With DFT-PBEsol, we obtain for MoNbN2 (P321) a density of 8.259 g/cm³, a mean distance to the nearest neighbour of 2.041 Å, a lattice constant a of 5.137 Å, a lattice constant c of 5.724 Å and a mean distance from the Mo site to its first shell of neighbours of 2.106 Å. Calculations on orthorhombic ordered Zn0.25Cd0.75S (Amm2, no. 38) (Ima2 order) with DFT-PBE yield a density of 4.492 g/cm³, a mean distance to the nearest neighbour of 2.464 Å, a lattice constant a of 4.097 Å, a lattice constant b of 8.221 Å and a lattice constant c of 11.65 Å. Calculations on GdPtBi (P42/mmc) with DFT-PBEsol yield a density of 12.04 g/cm³, a mean distance to the nearest neighbour of 2.935 Å, a lattice constant a of 4.649 Å, a lattice constant c of 7.167 Å and a mean distance from the Gd site to its 10 nearest neighbours of 3.206 Å. With DFT-PBEsol, we obtain for W2SnGeO8 (Cmm2) a density of 7.468 g/cm³, a mean distance to the nearest neighbour of 1.930 Å, a lattice constant a of 6.717 Å, a lattice constant b of 6.806 Å, a lattice constant c of 6.683 Å and a mean distance from the W site to its 6 nearest neighbours of 1.954 Å. Calculations on spinel zinc rhodate (-2% biaxial strain in the (001) plane) with DFT-PBE yield a density of 7.089 g/cm³, a mean distance to the nearest neighbour of 2.024 Å, a shortest distance from Rh to its first shell of neighbours of 2.052 Å, a longest distance from Rh to its first shell of neighbours of 2.065 Å and a strain normal to the (001) plane of 2.221 %. With DFT-PBEsol, we obtain for tetragonal Ca1 S4 Ti2 (I4_1/amd, no. 141) a density of 3.322 g/cm³, a mean distance to the nearest neighbour of 2.449 Å, a lattice constant a of 8.110 Å, a lattice constant c of 8.026 Å and a shortest distance from Ti to another atom of 2.413 Å. With PBE+D3(BJ), we obtain for ReNb3S4Se4 (P3m1) a density of 6.461 g/cm³, a mean distance to the nearest neighbour of 2.498 Å, a lattice constant a of 3.339 Å, a lattice constant c of 24.20 Å and a mean distance from the Re site to its 6 nearest neighbours of 2.464 Å. Calculations on HfTa2ZrSi4 (Pmm2) with DFT-PBE yield a density of 9.032 g/cm³, a mean distance to the nearest neighbour of 2.735 Å, a lattice constant a of 3.053 Å, a lattice constant b of 8.548 Å, a lattice constant c of 5.240 Å and a mean distance from the Zr site to its 12 nearest neighbours of 2.933 Å. Calculations on tetragonal Cd1 Pb1 S2 (I4/mcm, no. 140) with DFT (r2SCAN) yield a density of 6.995 g/cm³, a mean distance to the nearest neighbour of 2.732 Å, a lattice constant a of 7.280 Å, a lattice constant c of 6.875 Å and a mean distance from the S site to its 2 nearest neighbours of 2.589 Å. With DFT-PBEsol, we obtain for VCrSi2 (P21) a density of 5.356 g/cm³, a mean distance to the nearest neighbour of 2.330 Å, a lattice constant a of 4.614 Å, a lattice constant b of 4.626 Å, a lattice constant c of 4.622 Å and a β of the conventional cell of 90.81 °. Calculations on tetragonal ordered MnSe0.5Te0.5 (P-4m2, no. 115) with DFT-PBE (remark: not the ground state) yield a density of 4.495 g/cm³, a mean distance to the nearest neighbour of 2.630 Å, a lattice constant a of 4.357 Å, a lattice constant c of 6.158 Å and a mean distance from the Mn site to its 4 nearest neighbours of 2.670 Å. With DFT-PBEsol, we obtain for trigonal Cd5 S2 Se4 Sn1 (P3m1, no. 156) a density of 5.196 g/cm³, a mean distance to the nearest neighbour of 2.612 Å, a lattice constant a of 4.245 Å, a lattice constant c of 21.73 Å and a mean distance from the Sn site to its 4 nearest neighbours of 2.885 Å.